According to HSE06, Na2LaYTe4 (P2/m) has a crystallographic density D_x of 4.905 g/cm3, an average distance from each atom to its closest neighbor of 3.159 Å, a cell parameter a of 7.824 Å, a lattice parameter b of 4.515 Å, a lattice parameter c of 7.954 Å and a lattice angle β of the conventional cell of 109.1 degrees. According to WC, Fe3Al (triiron aluminide) (Fm-3m) (-2% biaxial strain in the (111) plane) has a total magnetic moment per atom of 1.4 μB/atom. In the lab, unstrained Fe3Al (Fm-3m) shows a saturation moment per atom of 1.3 μB. According to r²SCAN+D3(BJ)-ATM, NaV2S2O (P4/mmm) has a total magnetic moment per atom of 0.0 μB/atom. According to LDA, V2Cr3Ru (R-3m) (on the lattice of Ta2Cr3Ru) has a total magnetic moment per atom of 0.0 μB/atom. According to HSE06, PbMgPF (P4/nmm) (on the lattice of BaMgPF) has a theoretical energy gap of 1.6 eV. At the PBEsol level, Ni12AlP3 (P4/mmm) (remark: without LO-TO splitting) shows an ω_max(Γ) of 343 cm^-1. According to PBEsol, NbRu2Fe (P4/mmm) has a K_u of -0.764 MJ/m³, an orbital moment m_orb of the most strongly magnetic element of 0.067 μB, a ν (Hill average) of 0.328, a longitudinal acoustic velocity (polycrystalline average) of 6.002 km s⁻¹, a polycrystalline shear wave velocity of 3.037 km s⁻¹ and a Debye characteristic temperature from elastic data of 419.0 K. At the r2SCAN level, CSi7 (I-42m) shows a theoretical direct band gap of 0.589 eV. At the r2SCAN level, InAlPAs (P3m1) shows a theoretical energy gap of 1.3 eV. According to DD-r²SCANH, cesium sodium scandium chloride double perovskite (Fm-3m) (-2% biaxial strain in the (001) plane) has a theoretical energy gap of 7.6 eV. According to HISS, YGe3 (Cmcm) (at 2 GPa) has an atomic volume of 20 Å³/atom. At the WC level, Pb3Cd2S3Te2 (R3m) shows a conduction-band effective mass of 0.20 m₀. At the HSE06 level, HfTiGe2O8 (I-4) shows a theoretical energy gap of 4.3 eV. At the TASK level, CaAu2GeS2Se2 (C2) shows a harmonic average of the effective mass of holes over crystal directions of 0.718 m₀. According to r²SCAN+D3(BJ), SnRe2S5Te (P3m1) has a ΔE_f of -0.2 eV per atom. According to TASK, Hf2Ni3CuGa2 (P3m1) (+1.5% uniaxial strain along [0001]) has a theoretical energy gap of 0.0 eV.